Computed values

r2SCAN predicts that MgTi36SnSi16N18 in P-6m2, hexagonal has a magnetic moment of 0.0 Bohr magnetons per atom.
r2SCAN gives Ca2Si3O8 in P21/c a magnetic moment of 0.0 Bohr magnetons per atom.
r2SCAN+rVV10 gives TlBiTe2 in R-3m a magnetic moment of 0.0 Bohr magnetons per atom.
r2SCAN+rVV10 gives BaCd4Al12Se9S12 in Pmn21, orthorhombic a magnetic moment of 0.0 Bohr magnetons per atom.